{"compound": "CsK(SH)2", "space_group": "Pm", "method": "r2SCAN+rVV10 shifted to the HSE06 gap", "589 nm refractive index along an indicatrix axis inclined at 31° to a": 1.73, "refractive index at 20° from [001] at a wavelength of 589 nm": 1.74, "RI at 589 nm (along b)": 1.74}
{"compound": "triclinic Li1 Mn2 O10 P2", "space_group": "P1", "method": "r2SCAN+U shifted to the HSE06 gap", "589 nm refractive index along an indicatrix axis inclined at 17° to a": 2.12, "refractive index n for 589 nm light polarised nearly perpendicular to (010)": 2.16, "refractive index at 3° from [001] at a wavelength of 589 nm": 2.62}
{"compound": "monoclinic Ge1 Rb1 Te3 V1", "space_group": "P21/m", "method": "r2SCAN+rVV10 shifted to the HSE06 gap", "RI at 589 nm (along b)": 2.92, "589 nm refractive index along an indicatrix axis inclined at 35° to a": 3.19, "refractive index at 12° from [001] at a wavelength of 589 nm": 3.69}
{"compound": "monoclinic calcium lead magnesium telluride Ca2PbMgTe4", "space_group": "P2/m", "method": "r2SCAN+rVV10 shifted to the HSE06 gap", "589 nm refractive index along an indicatrix axis inclined at 5° to a": 3.15, "RI at 589 nm (along b)": 3.23, "refractive index (589 nm, nearly ⊥ ab plane)": 3.26}
{"compound": "monoclinic cerium iron bromide CeFe2Br8", "space_group": "C2/m", "method": "r2SCAN+U+rVV10 shifted to the HSE06 gap", "refractive index at 22° from [001] at a wavelength of 589 nm": 1.85, "RI at 589 nm (along b)": 2.03, "589 nm refractive index along an indicatrix axis inclined at 23° to a": 2.06}
{"compound": "orthorhombic europium copper scandium sulfide EuCuScS3", "space_group": "Cmcm", "method": "r2SCAN shifted to the HSE06 gap", "refractive index na at 589 nm": 2.46, "RI at 589 nm (along b)": 2.82, "c-axis refractive index at 589 nm": 2.75}
{"compound": "RbLuZnTe2S", "space_group": "Cmcm", "method": "r2SCAN+rVV10 shifted to the HSE06 gap", "refractive index na at 589 nm": 2.98, "RI at 589 nm (along b)": 2.63, "c-axis refractive index at 589 nm": 2.65}
{"compound": "triclinic manganese fluoride Mn3F10", "space_group": "P-1", "method": "r2SCAN+U shifted to the HSE06 gap", "refractive index n at 26° from [010] (λ = 589 nm)": 1.62, "589 nm refractive index along an indicatrix axis inclined at 12° to a": 1.75, "refractive index at 20° from [001] at a wavelength of 589 nm": 2.07}
{"compound": "orthorhombic barium scandium telluride BaSc2Te4", "space_group": "Pnma", "method": "r2SCAN+rVV10 shifted to the HSE06 gap", "refractive index na at 589 nm": 3.59, "RI at 589 nm (along b)": 4.01, "c-axis refractive index at 589 nm": 3.79}
{"compound": "rhombohedral CrF3·9H2O", "space_group": "R3", "method": "r2SCAN+U+rVV10 shifted to the HSE06 gap", "no(589 nm)": 1.43, "c-axis refractive index at 589 nm": 1.44}
{"compound": "monoclinic rubidium holmium bismuth selenide Rb2HoBiSe4", "space_group": "P2/m", "method": "r2SCAN+rVV10 shifted to the HSE06 gap", "refractive index (589 nm, nearly ⊥ ab plane)": 2.62, "589 nm refractive index along an indicatrix axis inclined at 5° to a": 2.96, "RI at 589 nm (along b)": 2.96}
{"compound": "orthorhombic ruthenium(IV) bromide", "space_group": "Cmmm", "method": "r2SCAN+rVV10 shifted to the HSE06 gap", "refractive index na at 589 nm": 3.31, "RI at 589 nm (along b)": 2.63, "c-axis refractive index at 589 nm": 2.70}
{"compound": "monoclinic nickel(II) thiocyanate", "space_group": "C2/m", "method": "r2SCAN+rVV10 shifted to the HSE06 gap", "refractive index (589 nm, nearly ⊥ ab plane)": 1.96, "RI at 589 nm (along b)": 2.09, "589 nm refractive index along an indicatrix axis inclined at 3° to a": 2.67}
{"compound": "monoclinic thallium manganese zirconium sulfide Tl2MnZr2S6", "space_group": "C2/m", "method": "r2SCAN+rVV10 shifted to the HSE06 gap", "c-axis refractive index at 589 nm": 3.32, "589 nm refractive index along an indicatrix axis inclined at 21° to a": 3.44, "refractive index n at 14° from [010] (λ = 589 nm)": 3.56}
{"compound": "BaAgSb", "space_group": "P-6m2", "method": "r2SCAN+rVV10 shifted to the HSE06 gap", "no(589 nm)": 5.20, "c-axis refractive index at 589 nm": 3.88}
{"compound": "triclinic C16H26N2S2", "space_group": "P-1", "method": "r2SCAN+rVV10 shifted to the HSE06 gap", "589 nm refractive index along an indicatrix axis inclined at 34° to a": 1.60, "refractive index at 43° from [001] at a wavelength of 589 nm": 1.81, "refractive index n at 27° from [010] (λ = 589 nm)": 1.91}